Simulation summary

With r²SCAN-D4//ωB97X-D3(BJ), we obtain for gaseous Mo(CO) (name: carbonylmolybdenum) a spin-state splitting E$_{el}$(septet) − E$_{el}$(quintet) of 0.23 eV.